1. F6HfSr (space group P2_1/c, no. 14): HSE06 calculated least direct gap 9.50 eV, calculated band gap with spin-orbit coupling 9.48 eV, calculated least direct gap with spin-orbit coupling 9.50 eV